According to r2SCAN, Ta substituting for Y (next to 2 Cu, 3 S and 1 Se) in Y4CuSeS2 (space group P2/m) (1 in 16) has a substitution energy E_sub of 3.05 eV.